{"compound": "La3AsS6", "space_group": "Cmc21", "method": "r²SCAN+rVV10", "nonpolar reference energy per atom above the polar state [meV/atom]": 168}
{"compound": "4H-silicon carbide", "system": "electrons", "method": "PBEsol on HSE06 bands", "remark": "The power factor isn't converged with the carriers' mesh of wavevectors", "μ_drift (∥ a, 300 K) [cm2/V·s]": 1300, "μ_drift (∥ c, 300 K) [cm2/V·s]": 1400}
{"compound": "scheelite-type YVO4", "space_group": "I41/a", "system": "at 600 K", "method": "r2SCAN", "100 × F_cubic/F_harmonic at classical thermal displacements": 20, "percentage of the inverse lifetime of heat-carrying phonons due to four-phonon collisions": 7, "percentage contribution of tunneling to thermal conductivity": 17}
{"compound": "MnPtSbO6", "space_group": "C2/c", "method": "r²SCAN+U", "mean on-site interatomic force constant (IFC) for Mn [N/m]": 206, "mean on-site interatomic force constant (IFC) for Pt [N/m]": 725, "mean on-site interatomic force constant (IFC) for Sb [N/m]": 525, "mean on-site interatomic force constant (IFC) for O [N/m]": 238}
{"compound": "Fr2Ag2ZrSe4", "space_group": "C222", "method": "r²SCAN+rVV10", "rms vibrational amplitude of Zr in the a direction at 298 K [angstrom]": 0.097, "b-axis RMS displacement of Zr at 298 K [angstrom]": 0.110, "√⟨u_c²⟩ of Zr at 298 K [angstrom]": 0.096, "rms vibrational amplitude of Se in the a direction at 298 K [angstrom]": 0.122, "b-axis RMS displacement of Se at 298 K [angstrom]": 0.134, "√⟨u_c²⟩ of Se at 298 K [angstrom]": 0.123}
{"compound": "KBrF4 (potassium tetrafluorobromate)", "space_group": "I4/mcm", "system": "electrons", "method": "r²SCAN with spin–orbit coupling", "absolute Seebeck coefficient S(T = 900 K) at doping level N = 1e+18 cm⁻³ [μV/K]": -704, "absolute Seebeck coefficient S(T = 900 K) at doping level N = 1e+19 cm⁻³ [μV/K]": -506, "absolute Seebeck coefficient S(T = 900 K) at doping level N = 1e+20 cm⁻³ [μV/K]": -310, "absolute Seebeck coefficient S(T = 900 K) at doping level N = 1e+21 cm⁻³ [μV/K]": -134}
{"compound": "SrRh2(SeO3)4", "space_group": "P2/m", "system": "electrons", "method": "r²SCAN with spin–orbit coupling", "absolute Seebeck coefficient S(T = 300 K) at doping level N = 1e+18 cm⁻³ [μV/K]": -691, "absolute Seebeck coefficient S(T = 300 K) at doping level N = 1e+19 cm⁻³ [μV/K]": -493, "absolute Seebeck coefficient S(T = 300 K) at doping level N = 1e+20 cm⁻³ [μV/K]": -300, "absolute Seebeck coefficient S(T = 300 K) at doping level N = 1e+21 cm⁻³ [μV/K]": -125}
{"compound": "rhombohedral zinc indium sulfide", "method": "r²SCAN+rVV10 and r²SCAN", "remark": "signs depend on the cell's orientation", "piezoelectric matrix element e15 (stress-charge form) [C/m²]": 0.04, "piezoelectric matrix element e22 (stress-charge form) [C/m²]": 0.01, "piezoelectric matrix element e31 (stress-charge form) [C/m²]": 0.34, "piezoelectric matrix element e33 (stress-charge form) [C/m²]": 1.09}